First-principles data

alpha-alumina, species: H2O
functional: r2SCAN
energy given off on taking up H2O: 0.95 eV per molecule
mass that the first step takes up as H2O: 17.7 %